Computed values

## (101)-oriented alpha-cristobalite SiO2 with 4.9 Q3 Si-OH surface sites per nm², band of the bend of OH bonded to Si (the lower in wavenumber of 2 such; one mode per cell) at the reacting site after the step O-SiMe3* + ZrCp(NMe2)3 → O-Zr(C5H5)(NMe2)2* + SiMe3(NMe2) (earlier: SiMe3(NMe2) binds at O-H and loses NMe2 as HNMe2), cell area 1.6 nm²
rev-vdW-DF2 results
remark: not checked against measurements; the product may have lower forms
IR intensity per cell with the field normal to the surface: 0.1 km/mol